DFT results

PBEsol predicts that Cd2V2O7 (#12) has a Debye temperature from elastic constants of 337.8 K.

PBEsol gives Ta5Pt (#65) a Debye temperature from elastic constants of 269.0 K.

PBEsol predicts that YScFe2CGe2 (#8) has a Debye temperature from elastic constants of 452.9 K.

PBEsol gives VWMo2Si8 (Cmm2) a Debye temperature from elastic constants of 686.6 K.

HSE06 predicts that BaCaY4O8 (#216) has a Debye temperature from elastic constants of 392.5 K.

r2SCAN predicts that SrTe3 (#113) has a Debye temperature from elastic constants of 178.9 K.

PBEsol+D3(BJ) gives Cs2CaCl2I2 (#139) a Debye temperature from elastic constants of 129.2 K.

SevenNet-0 (machine-learned potential) gives CsRb4CuSb2 (#166) a Debye temperature from elastic constants of 100.6 K.

MACE-MPA-0 (machine-learned potential) gives CsRbPuO2Br4 (#8) a Debye temperature from elastic constants of 113.5 K.

PBEsol gives Ga3BNP3 (#8) a Debye temperature from elastic constants of 544.3 K.

r2SCAN predicts that NbCrMo4 (#10) has a Debye temperature from elastic constants of 454.1 K.

PBEsol gives CoCu4Al5 (#12) a Debye temperature from elastic constants of 509.9 K.

PET-OMAD-S (machine-learned potential) gives SrCaCu2O4 (I4/mmm) a Debye temperature from elastic constants of 509.7 K.

PBEsol predicts that MgSiPAs (#24) has a Debye temperature from elastic constants of 372.6 K.

PBEsol predicts that V2RhPt3 (#25) has a Debye temperature from elastic constants of 388.1 K.

PBEsol gives Ca3Cu4Si2 (#12) a Debye temperature from elastic constants of 312.6 K.